{"formula": "Cd₃SSe₂", "sg": "Immm", "case": "(001) slab, slab thickness = 17.7 Å", "xc": "TPSS", "remark": "doubtful: it includes the strain energy of another functional's geometry", "surface energy [J/m²]": 0.5}
{"formula": "Ni₂Ge (dinickel germanide)", "sg": "P6₃/mmc", "case": "(101̄0) slab, slab thickness = 3.4 Å", "xc": "LDA", "remark": "doubtful: it includes the strain energy of another functional's geometry", "surface energy [J/m²]": 2.1}
{"formula": "MgPb", "sg": "Pmma", "case": "(001) slab, slab thickness = 21.4 Å", "xc": "PBE", "remark": "doubtful: it includes the strain energy of another functional's geometry", "surface energy [J/m²]": 0.4}
{"formula": "CoAg", "sg": "P6̄m2", "case": "(112̄0) slab, slab thickness = 8.0 Å", "xc": "PET-OMat-S (machine-learned potential)", "surface energy [J/m²]": 0.9}
{"formula": "Cu₄Al", "sg": "R3̄m", "case": "(101̄1) slab, slab thickness = 9.2 Å", "xc": "PET-OMat-S (machine-learned potential)", "surface energy [J/m²]": 1.3}
{"formula": "ZrTiO₄ (zirconium titanate)", "sg": "I4̄m2", "case": "(100) slab, slab thickness = 3.9 Å", "xc": "CHGNet 0.3.0 (machine-learned potential)", "surface energy [J/m²]": 0.5}
{"formula": "ThGeTe", "sg": "I4/mmm", "case": "(100) surface, 8.3 Å film", "xc": "r2SCAN", "remark": "doubtful: the cells may differ in a second way, such as a distortion that only some of them made, so their differences needn't come from the stated change", "surface energy [J/m²]": 1.0}
{"formula": "Al₃AsSb₂", "sg": "Imm2", "case": "(010) slab, slab thickness = 6.4 Å", "xc": "PBE+D3", "remark": "doubtful: it includes the strain energy of another functional's geometry", "surface energy [J/m²]": 0.8}
{"formula": "LiAg2", "sg": "P-3m1", "case": "(0001) surface, 13.7 Å film", "xc": "r2SCAN", "remark": "doubtful: it includes the strain energy of another functional's geometry", "surface energy [J/m²]": 0.8}
{"formula": "WMo", "sg": "Cmmm", "case": "(100) slab, slab thickness = 11.0 Å", "xc": "PBEsol", "surface energy [J/m²]": 4.0}
{"formula": "In₂GaAlSb₄", "sg": "Cm", "case": "(010) slab, slab thickness = 9.1 Å", "xc": "r2SCAN+D3(BJ)", "remark": "doubtful: it includes the strain energy of another functional's geometry", "surface energy [J/m²]": 0.6}
{"formula": "o-hafnia", "sg": "Pca2₁", "case": "(100) slab, slab thickness = 5.3 Å", "xc": "PW91", "remark": "doubtful: it includes the strain energy of another functional's geometry", "surface energy [J/m²]": 1.2}
{"formula": "FeCo₃", "sg": "Pmmm", "case": "(110) slab, slab thickness = 8.0 Å", "xc": "LDA (VWN)", "remark": "doubtful: it includes the strain energy of another functional's geometry", "surface energy [J/m²]": 2.8}
{"formula": "CaSn", "sg": "Cmcm", "case": "(010) slab, slab thickness = 11.3 Å", "xc": "PBEsol", "remark": "doubtful: it includes the strain energy of another functional's geometry", "surface energy [J/m²]": 0.5}
{"formula": "W (tungsten)", "sg": "Im3̄m", "case": "(110) slab, slab thickness = 4.5 Å", "xc": "revPBE", "surface energy [J/m²]": 3.2, "experiment": "W (Im-3m): mean surface energy = 2.8 J/m² (crystal-vapor)"}
{"formula": "bcc gold", "case": "(111) slab, slab thickness = 17.8 Å", "xc": "PBE+D3", "remark": "doubtful: it includes the strain energy of another functional's geometry", "surface energy [J/m²]": 1.6, "experiment": "Au (Fm-3m): mean surface energy = 1.4 J/m² (solid-vapor)"}
{"formula": "Ag₃Sb", "sg": "Pmmn", "case": "(100) slab, slab thickness = 12.0 Å", "xc": "PBE", "remark": "doubtful: it includes the strain energy of another functional's geometry", "surface energy [J/m²]": 0.4}
{"formula": "β-tin silicon", "case": "(001) slab, slab thickness = 4.6 Å", "xc": "CHGNet 0.3.0 (machine-learned potential)", "surface energy [J/m²]": 0.5, "experiment": "Si (Fd-3m): surface energy = 1.23 J/m² ({111} implied)"}
{"formula": "K₃P (potassium phosphide)", "sg": "P6₃/mmc", "case": "(101̄0) slab, slab thickness = 9.9 Å", "xc": "PET-OMat-S (machine-learned potential)", "surface energy [J/m²]": 0.3}
{"formula": "EuS (europium(II) sulfide)", "sg": "Fm3̄m", "case": "(001) slab, slab thickness = 11.4 Å", "xc": "MACE-MPA-0 (machine-learned potential)", "surface energy [J/m²]": 0.5}
{"formula": "Mg₃Zn₂O₅", "sg": "Immm", "case": "(001) slab, slab thickness = 15.1 Å", "xc": "r2SCAN", "surface energy [J/m²]": 1.8}
{"formula": "BeGeAs2", "sg": "R3m", "case": "(11-20) surface, 3.8 Å film", "xc": "LDA", "surface energy [J/m²]": 0.8}
{"formula": "PdAu₃", "sg": "I4/mmm", "case": "(100) slab, slab thickness = 8.1 Å", "xc": "r2SCAN", "remark": "doubtful: it includes the strain energy of another functional's geometry", "surface energy [J/m²]": 1.2}
{"formula": "InGaAsSb", "sg": "R3m", "case": "(112̄0) slab, slab thickness = 6.6 Å", "xc": "PBE", "surface energy [J/m²]": 0.5}